First-principles data

a free-standing (101) film of 6 cation layers cut from tetragonal (P42/nmc) ZrO2, indexed on a 3.6 × 3.6 × 5.2 Å cell, with 2 H2O taken up on each face, doped with 1 Si for Zr per 45 Å² cell, dopants in the second cation layer by LDA on r2SCAN+rVV10 geometries (remark: not checked against measurements; sensitive to the arrangement of H) -> dopant-induced shift in the vacuum-level step ΔE_vac (dopant side minus far side) 0.29 eV
freestanding HfO2 membrane with (111) faces and 6 cation layers, derived from the polar oIII polymorph (Pca2_1), polar axis c, 1 × (OH⁻ on +P face, H⁺ on −P face) per 45 Å² cell, 2 La on Hf sites and 1 O vacancy per cell, dopants in the central cation layers by PBEsol on r2SCAN+rVV10 geometries (remark: not checked against measurements; sensitive to the arrangement of H; its sign can depend on which middle layer the dopants took) -> doping-induced shift of the vacuum level at the positive polar face relative to that at the negative polar face -0.02 eV
unsupported (0001) nanosheet of 7 cation layers taken from the wurtzite polymorph of GaN (P6_3mc), 2×2 supercell, 3 × (OH⁻ on the +P face, H⁺ on the −P face), 1 Y_Ga per 35 Å² cell in the middle layers by r2SCAN+rVV10 (remark: not checked against measurements; sensitive to the arrangement of H; its sign can depend on which middle layer the dopants took) -> doping-induced shift of the vacuum level at the positive polar face relative to that at the negative polar face -0.11 eV
freestanding Hf0.5Zr0.5O2 membrane with (001) faces and 6 cation layers, derived from the polar oIII polymorph (Pca2_1), c polar axis, Hf and Zr ordered in alternate planes, 1×2 lateral cell, 2 pairs of OH⁻ (positive face) and H⁺ (negative face), 1 Be at Hf sites plus 1 O vacancy per 53 Å² cell, dopants in the innermost layers by LDA on r2SCAN+rVV10 geometries (remark: not checked against measurements; the doped film is only metastable; includes a rearrangement of a face; sensitive to the arrangement of H; its sign can depend on which middle layer the dopants took) -> doping-induced shift of the vacuum level at the positive polar face relative to that at the negative polar face 0.66 eV
a free-standing (001) film of 6 cation layers cut from polar orthorhombic (Pca21) ZrO2, polar axis c, 1×2 cell, with 2 × (OH⁻ added on the positive face and H⁺ added on the negative face), doped with 1 Be for Zr and 1 O vacancy per 53 Å² cell, dopants in the outermost cation layer at the polarization's positive face by PBEsol on r2SCAN+rVV10 geometries (remark: not checked against measurements; includes a lasting rearrangement of the host; sensitive to the arrangement of H) -> doping-induced shift of the vacuum level at the positive polar face relative to that at the negative polar face 0.17 eV
a free-standing (-111) film of 6 cation layers cut from monoclinic (P21/c) Hf0.5Zr0.5O2, Hf and Zr in alternate planes, with 2 H2O taken up on each face, doped with 2 Y for Hf and 1 O vacancy per 44 Å² cell, dopants in the second cation layer at the face with the higher vacuum level before doping by r2SCAN on r2SCAN+rVV10 geometries (remark: not checked against measurements; sensitive to the arrangement of H) -> doping-induced shift in the vacuum-level offset (high-E_vac side minus low-E_vac side, as assigned before doping) -0.14 eV
a free-standing (001) film of 6 cation layers cut from polar orthorhombic (Pca21) HfO2, polar axis c, 1×2 cell, with 2 × (OH⁻ added on the positive face and H⁺ added on the negative face), doped with 1 Ca for Hf and 1 O vacancy per 52 Å² cell, dopants in the outermost cation layer at the polarization's negative face by PBEsol on r2SCAN+rVV10 geometries (remark: not checked against measurements; sensitive to the arrangement of H) -> doping-induced shift of the vacuum level at the positive polar face relative to that at the negative polar face -0.92 eV